Simulation summary

We ran PBEsol on r2SCAN geometries on Ru-site Y in amorphous Ru46W28N26 (averaged over sites) (remark: not checked against measurements; a learned potential made the glass; the glass settled further at some sites; only 2 sites gave a value) and found that its substitution energy (against bulk Y and bulk Ru) is -0.33 eV.

We ran transition-state theory on r2SCAN+rVV10 on the reaction In-O + H2 → In-H + H-O of one molecule with one In-O bond in vitreous InGaZnO4 (single 2.09 Å bond chosen for low ETS, 5 O around the attacked In, 1 Zn and 2 In around the leaving O, whose other bonds make 93° and 132° with this one) (remark: not checked against measurements; a learned potential made the glass; other bonds change too; reducing the cations instead may be far more favourable; no tunnelling or back reaction) and found that its log10 of the prefactor in s⁻¹ (including the zero-point term, 25 °C) is 12.9, its log10 of the prefactor in s⁻¹ (including the zero-point term, 400 °C) is 12.6 and its log10 of the prefactor in s⁻¹ (including the zero-point term, 900 °C) is 12.4.

When randomly distributed substitutional Ta on Al sites in Al (aluminum) (Fm-3m, no. 225) (2.9 for every 100 atomic sites of the perfect crystal) is calculated with DFT-PBEsol, the density of states at the Fermi level is 0.41 states/(eV atom).

We ran PBEsol on r2SCAN geometries on the recoil ejection of O from the surface of fluorinated monoclinic ZrO2(-111) with 18.0 × 10¹⁴ F atoms/cm² (1.33 nm² cell at 0 K, O with 3 O-Zr bonds to the surface lying 1.89 Å below the highest atom, kick at 25° from the outward normal and a random open azimuth) (remark: not checked against measurements) and found that its frozen-atom removal energy (to take neutral O far away with every atom frozen) is 9.85 eV.

We ran r2SCAN ΔSCF on r2SCAN+rVV10 geometries on a surface Ti atom (bonded to 5 N, and to Cl of the adsorbate; 0.1 Å below the adsorbate-free surface's top heavy atom; one of 3 alike) beside the adsorbed product of the step AlCl3 → AlCl2* + Cl* on bare TiN(100) (coverage 0.86 per nm²) (remark: its lab check passed, but had no case like this; its calibration, in a metal, may not carry over; the product may have lower forms) and found that its core-level Ti 2p3/2 binding energy (from the Fermi level, calibrated to one measured line) is 454.90 eV.

We ran HSE06 on r2SCAN geometries on a Zn atom (bonded to 4 O; 2.09 Å from the defect) at an O vacancy with one H 3.5 Å away (charge -1; as H on metal; the missing O was bonded to 2 Ga and 1 Zn; the metals nearest to the vacant site are Ga at 1.3 Å, Ga at 1.8 Å, Zn at 2.1 Å, Ga at 3.2 Å and Ga at 3.5 Å) in gallium zinc oxide (amorphous, 2 Ga per 1 Zn) (remark: such values missed their lab check; a learned potential made the glass; metals trap two of the electrons) and found that its quadrupole coupling C_Q of ⁶⁷Zn is -18.7 MHz.

When Cu on Hf's site in HfZrO4 (Cmmm) is calculated with r2SCAN with HSE06 band edges (remark: this method missed its lab check on levels), the zero phonon line (electron capture at charge -1) is 3.46 eV, the relaxation energy (electron capture at charge -1) is 0.90 eV, the mean phonon energy (electron capture at charge -1) is 66 meV, the lower bound on the Huang Rhys factor (electron capture at charge -1) is 13.6, the classical barrier to nonradiative capture (electron capture at charge -1) is 1.82 eV and the emission width at 300 K (electron capture at charge -1) is 0.62 eV.

We ran RPBE//r2SCAN+rVV10 on a neutral As atom on N's site in H-covered AlN(0001)-2×2 with N adatoms (lateral cell size 1.00 nm²) (remark: r2SCAN+rVV10 missed its lab check; includes a rearrangement of the surface) and found that its segregation energy from the sixth atomic layer to an adatom's place (negative if favourable) is -4.44 eV, its segregation energy from the sixth atomic layer to the second atomic layer (negative if favourable) is -4.45 eV and its segregation energy from the sixth atomic layer to the fourth atomic layer (negative if favourable) is -0.39 eV.

When a shorted metal/Zn0.67Mg0.33O/metal structure ((0001)-oriented wurtzite film, Ti(0001) electrodes) (8 cation planes thick, ordered alloy with zigzag chains of the rarer cation, hcp Ti strained to fit the film, single domain, at the interface that the polarization points toward) is calculated with r2SCAN+rVV10 (remark: not checked against measurements; an electrode reconstructed; an interface reacted), the areal density of contacts from the film's Mg to the electrode's Ti is 22.0 per nm², the shortest length of contacts from the film's Mg to the electrode's Ti is 3.16 Å and the mean length of contacts from the film's Mg to the electrode's Ti is 3.27 Å.

When a C atom (in C2H5Al; bonded to 3 H and C) of the adsorbed product of the step O-H* + O-AlEt2* → (O)2AlEt* + C2H6 (earlier: AlEt3 monomer binds at O-H and loses Et as C2H6) on hydroxyl-covered (0001) face of alpha-Al2O3 bearing 15.3 bridged OH groups per square nanometre (surface coverage 0.73 nm⁻²) is calculated with r2SCAN ΔSCF on r2SCAN+rVV10 geometries (remark: not checked against measurements; the product may have lower forms), the initial-state part of the C 1s shift (relative to C bonded to 3 H and C in gaseous AlEt3) is -0.35 eV and the final-state (screening) part of the C 1s shift (relative to C bonded to 3 H and C in gaseous AlEt3) is -0.78 eV.

We ran transition-state theory with Eckart tunneling on PW6B95-D3(BJ)//ωB97X-D3(BJ) on the gas-phase protolysis ScCp2Cl + N2H4 → Sc(NH2NH)CpCl + CpH (remark: the same calculation in ωB97M-V missed its lab check on rates) and found that its log10 of the rate constant in cm³ molecule⁻¹ s⁻¹ (100 °C, high-pressure limit) is -23.4, its log10 of the rate constant in cm³ molecule⁻¹ s⁻¹ (200 °C, high-pressure limit) is -21.6, its log10 of the rate constant in cm³ molecule⁻¹ s⁻¹ (300 °C, high-pressure limit) is -20.4 and its log10 of the rate constant in cm³ molecule⁻¹ s⁻¹ (400 °C, high-pressure limit) is -19.5.

We ran LAK on r2SCAN geometries on an In atom (with a share of the trapped electrons; neighbours O at 2.20, 2.26, 2.30 and 2.53 Å; nearest metal Zn at 2.80 Å; 2.45 Å from the defect) at interstitial H (charge -1; as a hydroxyl; nearest metals In at 2.4 Å, In at 2.7 Å, In at 2.7 Å, In at 2.8 Å and Zn at 2.8 Å) in amorphous In-Zn oxide (In:Zn = 2:1) (remark: such values missed their lab check, which had only other elements; a learned potential made the glass; the structure isn't a minimum in HSE06; it may ionize in a larger cell; metals trap two of the electrons, and in HSE06 such forms are almost never as stable as charge +1) and found that its quadrupole coupling C_Q of ¹¹⁵In is -335 MHz and its field-gradient asymmetry η is 0.56.

When O2(ads) → 2 O(ads) on acac-covered Rh(211) (1.7 ligands nm⁻²) (1.78 nm² cell, acac: acetylacetonate) is calculated with RPBE//rev-vdW-DF2 (remark: any barrier to entering the layer is left out), the energy of the transition state relative to the gas-phase reactant is -1.47 eV.

When Ru interstitial in a-ZrSiO4 (total charge 0, sample mean over the set of cells) is calculated with DFT-r2SCAN (remark: a learned potential made the glass; an electronic state is unsure), the Bader charge of Ru (at the transition state of migration) is 0.40 e, the net spin moment (at the transition state of migration) is 1 μB, the distance from Ru to its nearest atom (at the transition state of migration) is 1.98 Å and the strain energy of the glass (at the transition state of migration) is 1.39 eV.

When LuCu2 (Imma, no. 74) is calculated with r2SCAN with spin–orbit coupling (remark: not checked against measurements), the ballistic conductance per area (across the (111) plane) is 0.698 ×10¹⁵ S/m² and the ballistic conductance per area (mean over all planes) is 0.626 ×10¹⁵ S/m².

We ran r2SCAN+rVV10 on a metal-ferroelectric-metal stack of (001)-oriented P4mm PbZr0.5Ti0.5O3 and Pt(001) electrodes at zero bias (16 cation planes thick, ending in (Zr,Ti)O2 below and PbO above, ordered alloy, fcc Pt strained to fit the film, abrupt single-domain model, polarized away from the top interface, planes counted from the interface that the polarization points away from) (remark: not checked against measurements) and found that its mean cation Bader charge in cation plane 1 is 1.39 e, its mean cation Bader charge in cation plane 2 is 2.45 e, its mean cation Bader charge in cation plane 3 is 1.40 e, its mean cation Bader charge in cation plane 4 is 2.46 e, its mean cation Bader charge in cation plane 5 is 1.40 e and its mean cation Bader charge in cation plane 6 is 2.46 e.

We ran DFT-r2SCAN on a complex of Ga-site Zn and O-site C in β-gallium(III) oxide (C2/m, no. 12) (lowest formation energy configuration for each q) (remark: the pair may not be bound; not checked against measurements) and found that its relaxation volume (charge -1, Fermi level at the valence band top) is 9.0 Å³, its relaxation volume (charge -1, Fermi level at the conduction band bottom) is 1.8 Å³, its slope of the formation energy with tensile biaxial strain in the (001) plane (charge -1, Fermi level at the valence band top) is -303 meV/% and its slope of the formation energy with tensile strain under uniaxial stress along [100] (charge -1, Fermi level at the valence band top) is -111 meV/%.

When the aqueous cleavage of the Si-Si bond of SiH(OH)-SiH2 in the ring SiH(OH)(SiH2)5 (a cluster model of amorphous silicon) by water (in neat water with 3 additional explicit waters, direct route without adduct formation) is calculated with ωB97M-V/C-PCM//B3LYP-D4 (remark: this method missed its lab check; the change with temperature is unreliable), the log10 of the Eyring rate per bond in s⁻¹ (80 °C, in pure water) is -3.6 and the log10 of the Eyring rate per bond in s⁻¹ (160 °C, in pure water) is -2.3.

We ran DFT-r2SCAN on Pd diffusion by exchange with a vacancy in Ni2Al3 (P-3m1, no. 164) (substitutional on the Al site, paired with V_Al) and found that its Bader charge of Pd (at the transition state) is -0.81 e, its magnetic moment of Pd (at the transition state) is 0 μB, its relaxation volume (at the transition state) is -1.4 Å³, its shortest Pd-Ni distance (at the transition state) is 2.45 Å and its shortest Pd-Al distance (at the transition state) is 2.56 Å.

When interstitial H in amorphous In2O3 (in cells of 150 atoms) (averaged over sites) is calculated with HSE06 + transition-state theory with r2SCAN prefactors (remark: a learned potential made the glass; not checked against measurements), the log10 of the lowest-barrier hop's rate per second (charge +1, the proton moves to another O, at 100 °C) is 3.8, the log10 of the lowest-barrier hop's rate per second (charge +1, the proton moves to another O, at 250 °C) is 6.4 and the log10 of the lowest-barrier hop's rate per second (charge +1, the proton moves to another O, at 400 °C) is 7.9.

We ran r2SCAN+rVV10 on a supported Zn_5 cluster on the θ-TaN(0001) surface with a complete NH layer in the next N positions (unreacted with the surface) (remark: this method missed its lab check; a larger cell may hold a lower, longer shape; the program warned about an electronic state; the slab's magnetism may be an artefact; an idealized termination) and found that its energy of the heaped or upright form less the flat-lying form is -0.98 eV.

When Si-site B in 3C-silicon carbide (spin magnetic moments of 1 and 0 μB in charge states 0 and -1, respectively) is calculated with HISS (remark: from an extrapolated curve; such values missed their lab check), the relaxation energy (charge 0, from the geometry of charge -1) is 1.06 eV and the Huang Rhys factor (charge 0, from the geometry of charge -1) is 20.

When a recoiling Se atom in WSe2 (2H polytype, bonded to 3 W, 150-atom cell at 0 K, at r2SCAN+rVV10's lattice, kicked along [0.7 0.3 -1 0.48], 31° from pointing at a bonded neighbour, on a line that passes 0.9 Å from the Se atom 4.6 Å ahead, one trajectory after a recoil of 67.5 eV) is calculated with HSE06 on r2SCAN geometries (remark: not checked against measurements), the potential energy over the perfect crystal's (at the trajectory's highest frame) is 53.42 eV.

We ran PBEsol ΔSCF on r2SCAN geometries on an O atom (bonded to 1 Si at 1.59 Å and 1 Ti at 1.88 Å with an angle of 148°; 3.2 Å from the defect's centre; 2.1 Å into the amorphous SiO2 from the electrode's outer plane) at O on N's site (in the electrode's outer plane) in a stack of amorphous SiO2 capacitor with TiN(001) electrodes and 1.7 excess O atoms per nm² (remark: atoms' shifts narrowly missed their lab check; one small model of the interface; the oxide's binding energies are probably too high) and found that its core-level O 1s binding energy (from the Fermi level, calibrated to one measured line) is 530.93 eV.

We ran rev-vdW-DF2 on the surface reaction CH3CHO_ads → CH3CO_ads + H_ads on single-crystal Pt(111) (remark: this method missed its lab check) and found that its activation barrier from the adsorbed reactant is 0.11 eV and its energy of the transition state relative to the gas-phase reactant is -0.49 eV.

When the reaction H2O(g) → OH* + H* (dissociative adsorption; OH goes to the In atom and H to the P atom) at two top atoms that face each other across a trough (bare In and bare P) on bare InP (110) surface (lateral cell size 1.47 nm²) is calculated with r2SCAN+rVV10, the change in the cell's outward dipole (at the transition state, from the surface before the step) is 0.15 e Å and the change in the cell's outward dipole (with the products adsorbed, from the surface before the step) is 0.09 e Å.

We ran DFT-HSE06 on a Si dangling bond (backed by two O and one Si) with Sb in place of the Si near the interface of SiO2 on Si(001) (model 2) (0.9 Å into the a-SiO2 from interface 1) (remark: one site in one model; the defect moves or rebonds away from this site; not checked against measurements) and found that its passivation reaction energy (negative if exothermic) exchanging atoms with rhombohedral Sb and Si (Fermi level at mid-gap of Si) is 2.21 eV.

When N on O's site next to N on O's site in Si2N2O (Cmc21) (charge +1, spin 1/2, about Cs symmetry, nucleus: N with 1 N at 1.37 Å and 2 Si at 1.84 Å, part of the defect and with the most spin) is calculated with DFT-HSE06, the net p spin on the atom (in its PAW sphere) is 0.331 electrons.

We ran DFT-r2SCAN on an extra Zr atom in amorphous Ru37Ta37N26 (relaxed from the largest voids, mean over sites) (remark: a learned potential made the glass) and found that its Bader charge of Zr (at the easiest hop's saddle) is 1.82 e, its Bader volume of Zr (at the easiest hop's saddle) is 12.2 Å³, its magnetic moment of Zr (at the easiest hop's saddle) is 0 μB and its distance from Zr to its nearest atom (at the easiest hop's saddle) is 2.12 Å.

When the reaction O-Zr(NEtMe)3* + H → O-Zr(NEtMe)2(NMeCHMe)* + H2 (hydrogen abstraction by a radical; following O-H* + Zr(NEtMe)4 → O-Zr(NEtMe)3* + HNEtMe; the grafted Zr is bonded to one O and one OH of the surface) on (101) surface of α-cristobalite SiO2 with 4.9 Q³ silanols per nm² (lateral cell size 1.63 nm²) is calculated with r2SCAN+rVV10, the change in the cell's outward dipole (after the step, with any gaseous product gone, from the surface before the step) is 0.07 e Å.

When Co(Me-amd)2 adsorbed on Co/Si-terminated CoSi2(110) (Me-amd: N,N'-dimethylacetamidinate) is calculated with rev-vdW-DF2, the shortest bond from adsorbate Co to surface Si is 2.34 Å, the shortest bond from adsorbate Co to surface Co is 2.65 Å, the shortest bond from adsorbate N to surface Si is 1.88 Å, the shortest bond from adsorbate C to surface Co is 2.00 Å, the shortest bond from adsorbate N to surface Co is 2.02 Å and the longest Co-N bond length within the adsorbate is 2.08 Å.

We ran LAK on r2SCAN geometries on α-Ga2O3 (R-3c) with Ge on 1.56% of the Ga sites (6.5×10²⁰ cm⁻³) (periodic array of neutral dopants, at the undoped r2SCAN lattice, no spin-orbit coupling) (remark: the same calculation in HSE06 missed its lab check) and found that its optical effective mass (undoped host with as many electrons in rigid bands) is 0.377 m_e and its unscreened plasma energy (undoped host with as many electrons in rigid bands) is 1.54 eV.